ωB97X-D3(BJ) gives gaseous Ni(CO)3(NH3)⁻ (doublet, in loosely held pieces, anion of: amminetricarbonylnickel) a shortest Ni-C distance of 1.768 Å and a Ni-N distance of 3.631 Å.